Computed values

[GGA-PBE] Ta3NbN4O4 in Cm, monoclinic, biaxial ε_∥ = -2%, (100) plane: harmonic average of the effective mass of holes over crystal directions = 1.165 m₀, elastic strain energy = 11.45 meV per atom, average in-plane normal stress (+ tensile, − compressive) = -6.518 GPa
[mBJ] MgSiO3 in Ibam, orthorhombic: harmonic average of the effective mass of holes over crystal directions = 2.946 m₀
[GGA-PBEsol] magnesium tin nitride (MgSnN2) in I-42d, tetragonal: harmonic average of the effective mass of holes over crystal directions = 0.333 m₀
[GGA-PBE] ilmenite-type MgSnO3 in R-3 (remark: doubtful): harmonic average of the effective mass of holes over crystal directions = 1.903 m₀
[GGA-PBE] KTaO3 in Pm-3m, +1.6% biaxial strain in the (111) plane (remark: doubtful): harmonic average of the effective mass of holes over crystal directions = 1.494 m₀
[GGA-PBEsol] titanium oxide (TiO2) in P42/nmc, tetragonal (remark: doubtful): harmonic average of the effective mass of holes over crystal directions = 1.132 m₀; vs lab value: TiO2 (anatase, I41/amd): hole mass = 0.8 m_e
[DFT-LDA] Li2BiSbO6 in R3, rhombohedral, biaxial ε_∥ = +0.8%, (0001) plane (remark: doubtful): harmonic average of the effective mass of holes over crystal directions = 3.171 m₀
[PBE+D3(BJ)] Ge2SiN4 in Cc, monoclinic (remark: doubtful): harmonic average of the effective mass of holes over crystal directions = 1.329 m₀
[vdW-DF-cx] SnWO5 in I4mm (remark: doubtful): harmonic average of the effective mass of holes over crystal directions = 1.581 m₀
[DFT-LDA] GaAl3As4 in Cm, +4.5% shear strain between [001] and [010]: harmonic average of the effective mass of holes over crystal directions = 0.222 m₀, elastic strain energy = 5.860 meV per atom, shear component of the stress tensor = 1.860 GPa
[PBEsol+U] magnesium molybdenum oxide (MgMoO4) in Cmcm, orthorhombic: harmonic average of the effective mass of holes over crystal directions = 1.401 m₀
[GGA-PBEsol] lead strontium fluoride (PbSrF4) in R-3m, rhombohedral (remark: doubtful): harmonic average of the effective mass of holes over crystal directions = 4.787 m₀